Q: What does PET-MAD-S 1.6 (machine-learned potential) give for the (001) surface plane of eta-Sn4Au in Ccce, #68 (6.5 Å thin film)?
A: The surface formation energy is 0.4 J m-2.

Task: estimate the SevenNet-0 (machine-learned potential) result for a N dopant on an O site (N(O)) (site 1 of 6) in ordered K0.5Na0.5NbO3 in Pm, #6 (1 out of 24).
Answer: ΔE_sub 4.6 eV

Task: estimate the MACE-MPA-0 (machine-learned potential) result for Pt5NiGe4 in Amm2.
Answer: compression modulus 163 GPa

Task: estimate the HSE06 result for a S dopant on an As site (S(As)) (site 2 of 3) in Ga7P4As3 in Cm, #8 (1 out of 9) (remark: doubtful: it includes the strain energy of another functional's geometry).
Answer: ΔE_sub 0.9 eV

Q: What does evGW@r2SCAN give for a N dopant on a S site (N(S)) (site 2 of 3) in gamma-Li3PS4 (1 out of 16) (remark: doubtful)?
A: The theoretical max. energy gap near EF is 2.877 eV.

Task: estimate the r2SCAN result for a Sb dopant on a P site (Sb(P)) in WZ InP (with 5.56% antimony).
Answer: cell length a 4.193 Å, cell parameter along the c axis 6.888 Å, average nearest-neighbor distance at the 4-coordinate dopant site 2.756 Å and relative change in mean atomic volume 1.784 %

Task: estimate the r2SCAN result for a Cd dopant on a Mg site (Cd(Mg)) in AgAuMg2 in Fm-3m, #225 (1 out of 16).
Answer: cell length a 6.569 Å, average nearest-neighbor distance at the 8-coordinate dopant site 2.888 Å and relative change in mean atomic volume 0.394 %

Q: What does r2SCAN give for a neutral Cu-on-Al antisite (next to 2 Al, 4 Cu and 6 Ta) in Ta3WCu4Al4 in Cm (36-atom cell)?
A: The mean radial displacement of the defect's first coordination shell (positive outward) is -0.022 Å and the displacement d_max of the most displaced host atom is 0.063 Å.

Task: estimate the LDA result for the (100) surface plane of SnMgN2 in Pna21, #33 (8.9 Å thin film) (remark: doubtful: it includes the strain energy of another functional's geometry).
Answer: surface formation energy 1.9 J m-2

Q: What does rVV10 give for a freestanding sheet of SbGaTe3 in P21/m, #11 (1-layer)?
A: The energy of cleavage is 0.3 J m-2.

Q: What does PBEsol give for Zn5Ni4Ir in P4/mmm, #123?
A: The cell length a is 2.920 Å, the cell parameter along the c axis is 13.96 Å, the crystallographic density Dx is 10.51 g/cm³, the average nearest-neighbor distance ⟨dNN⟩ is 2.481 Å and the smallest interatomic separation is 2.463 Å.

Q: What does r2SCAN give for a freestanding sheet of ordered Sn0.5Ge0.5Se in P21/m, #11 (1-layer)?
A: The E_vac − E_CBM is 3.3 eV.

Q: What does HLE17 give for ordered Rb0.5K0.5CdP in P-3m1, #164?
A: The theoretical band-gap energy is 0.8 eV.

Q: What does r2SCAN give for the (110) surface plane of InAu5 in P2/m, #10 (5.7 Å thin film)?
A: The theoretical band-gap energy is 0.0 eV.

Task: estimate the r2SCAN result for InMgCa3 in Cmcm, #63.
Answer: cell length a 5.496 Å, cell parameter along the b axis 21.16 Å, cell parameter along the c axis 5.498 Å, crystallographic density Dx 2.695 g/cm³, average nearest-neighbor distance ⟨dNN⟩ 3.345 Å and smallest interatomic separation 3.338 Å

Measurements on bulk TlBr (Pm-3m) find a band gap of 2.8 eV.
Task: estimate the WC result for the (11-20) surface plane of TlBr in P63/mmc, #194 (11.2 Å thin film).
Answer: theoretical band-gap energy 2.2 eV

Q: What does r2SCAN give for the (010) surface plane of Cu5Rh in C2/m, #12 (7.3 Å thin film)?
A: The average nearest-neighbor distance ⟨dNN⟩ is 2.499 Å, the height difference between the highest and lowest nuclei in the film is 5.479 Å and the smallest interatomic separation is 2.486 Å.

Task: estimate the r2SCAN result for a Cd dopant on a Sn site (Cd(Sn)) in kesterite-type SnZnCu2S4 (1 out of 4).
Answer: ΔE_sub 0.3 eV

Q: What does LDA give for a freestanding sheet of SnO2?
A: The E_vac − E_CBM is 5.9 eV.

Q: What does HISS give for the (001) surface of YAgS2 in P-421m (12.2 Å film)?
A: The theoretical band-gap energy is 3.1 eV.

Q: What does MACE-MPA-0 (machine-learned potential) give for Zr substituting for V in Nb2VW in P4/mmm (1 in 8) (remark: not the ground state)?
A: The ΔE_sub is 0.6 eV.

Q: What does PBEsol give for a N dopant on a C site (N(C)) (next to 3 Mo and 1 Ta) in MoTaSiC3 in P3m1, #156 (1 out of 12)?
A: The ΔE_sub is -1.8 eV.

Task: estimate the HSE06 result for Nb3Ta3AsP5 in Cm, #8.
Answer: theoretical gap between the highest occupied and lowest unoccupied levels 0.091 eV

Q: What does HSE06 give for a thin (010)-oriented layer of Zr5CaN6 (film thickness ~15 Å, {110}-oriented with respect to the parent cubic axes, As in place of the outermost N)?
A: The work function Φ is 4.4 eV.

Task: estimate the vdW-DF-cx result for a S dopant on an O site (S(O)) (site 3 of 3) in Lu2Si2O7 in C2/m, #12 (1 out of 28) (remark: doubtful: it includes the strain energy of another functional's geometry).
Answer: ΔE_sub 3.9 eV

Q: What does LDA give for the neutral H self-interstitial (H(i)) in CoBaKH6 in F-43m, #216 (relative to the pure elements, supercell of 36 atoms) (remark: doubtful: it includes the strain energy of another functional's geometry)?
A: The formation energy is 0.9 eV.

Q: What does HSE06 give for the (100) surface plane of Au5Pd4 in I4/mmm, #139 (4.3 Å thin film) (remark: doubtful: it includes the strain energy of another functional's geometry)?
A: The surface formation energy is 1.4 J m-2.

Task: estimate the HSE06 result for a P dopant on an O site (P(O)) (5-fold site) in NbLaBa2O6 in C2/m, #12 (1 out of 24).
Answer: theoretical max. energy gap near EF 1.522 eV, theoretical gap between the highest occupied and lowest unoccupied levels 1.410 eV, net magnetic moment of the simulation cell (spin only) 1 μB and maximum site-projected spin moment 0.506 μB

Task: estimate the LDA result for a sheet of MoReS4 in Pmmn (1 layer).
Answer: DOS within ~0.2 eV of EF 0.563 states/eV per atom

Q: What does r2SCAN+SOC give for the (11-20) surface plane of Ga2PdPtZr2 in P-6m2, #187 (4.5 Å thin film) (remark: doubtful: it includes the strain energy of another functional's geometry)?
A: The surface formation energy is 1.7 J m-2.

Q: What does WC give for the (101) surface plane of Fe4Mo in I4/mmm, #139 (8.4 Å thin film)?
A: The work function Φ is 3.8 eV.

Task: estimate the r2SCAN result for the (010) surface of Ag2Te3 in Immm (13.0 Å film) (remark: doubtful).
Answer: DOS within ~0.2 eV of EF 0.282 states/eV per atom